HSE06 gives the Zn–vacancy complex (Zn_{Al}–V_{Al}) in α-Al₂O₃ [No. 167] (lowest formation energy configuration for each q) (remark: the pair may not be bound; the supercell may bias an open shell's anisotropy; not checked against measurements) a change in formation energy at a hydrostatic volume change of -1.5% (charge -3, Fermi level at the valence band top) of 285 meV, a change in formation energy at a hydrostatic volume change of +1.5% (charge -3, Fermi level at the valence band top) of -299 meV, a change in formation energy at -2% biaxial strain in the (001) plane (charge -3, Fermi level at the valence band top) of 192 meV, a change in formation energy at +2% biaxial strain in the (001) plane (charge -3, Fermi level at the valence band top) of -992 meV, a change in formation energy at -1% strain under uniaxial stress along [100] in the most favourable orientation (charge -3, Fermi level at the valence band top) of 18 meV and a change in formation energy at +1% strain under uniaxial stress along [100] in the most favourable orientation (charge -3, Fermi level at the valence band top) of -184 meV.
r2SCAN+rVV10//rev-vdW-DF2 gives BH₂ adsorbed on the Ir(211) surface precovered with 3.7 × 10^14 B atoms/cm² (surface cell area 1.09 nm²) (remark: the same calculation in rev-vdW-DF2 missed its lab check on clean surfaces; an adsorbed state may be short-lived) a formation energy (against BH3(g) and H2(g)) of -2.23 eV and a change in adsorption energy from the clean surface (positive if weaker) of 0.56 eV.
RPBE predicts that Mg at the Ta-terminated Cu(111)/B1-TaN(111) coincidence interface (1 solute per 0.72 nm², 13:9 surface unit cell match, twist angle 13.9°, TaN strain -2.3% and -2.3%) (remark: the same calculation in r2SCAN missed its lab check; an idealized interface, with no sites tried inside the TaN; the partner has distorted; the conductor would break within itself first) has a Rice-Wang change in the work of separation per solute atom (negative if embrittling) (solute on the TaN fracture surface) of -0.16 eV.
r2SCAN gives a substitutional W impurity at the In site in InAlP₂ [No. 115] (remark: the spin is unsure) a unpaired electrons (charge +2) of 1, a unpaired electrons (charge +1) of 2, a local moment on the W atom (charge +2, in its PAW sphere) of 0.86 μB and a local moment on the W atom (charge +1, in its PAW sphere) of 1.50 μB.
ωB97M-V//ωB97X-D3(BJ) predicts that the gas-phase dissociative electron attachment e⁻ + LaEt2(NH2) → LaEt2 + NH2⁻ (remark: not checked against measurements) has a thermochemical threshold energy at 0 K of 3.51 eV.
transition-state theory on HSE06-D3(BJ)//r2SCAN+rVV10 gives the ligand transfer F* + Al(CH3)3 → CH3* + AlF(CH3)2, which hands CH3 to a top Sc atom (originally bonded to 6 F) on ScF3(100) at its sixfold site (1.62 nm² cell) (remark: r2SCAN+rVV10 missed its lab check on barriers; a higher saddle may lie on the way; a lower path may exist; the products lie above the transition state) a log10 of the rate constant of crossing the barrier in s⁻¹ (from the adsorbed state, 150 °C) of 4.9, a log10 of the rate constant of crossing the barrier in s⁻¹ (from the adsorbed state, 250 °C) of 6.2 and a log10 of the rate constant of crossing the barrier in s⁻¹ (from the adsorbed state, 350 °C) of 7.1.
r2SCAN+rVV10//rev-vdW-DF2 gives the reaction H2* → 2 H* on Ru/Si-terminated CsCl-type RuSi(110) precovered with 8.2 Cl per nm² (surface cell area 0.97 nm²) (remark: the same calculation in rev-vdW-DF2 missed its lab check on clean surfaces' barriers; the layer rearranges into a higher form than its reference, and a lower one may exist; the layer has a lower arrangement that the search missed; the surface itself rearranges; the search may have missed a lower arrangement of the layer) an activation barrier from the adsorbed reactant of 0.68 eV.
RPBE//rev-vdW-DF2 gives the reaction SiH4* → SiH3* + H* on Mo(110) precovered with 2.7 N(CH3)2 per nm² (1.12 nm² cell) (remark: the clean surface's value is doubtful) an energy of the transition state less that on the clean surface, both relative to the gas of 0.03 eV.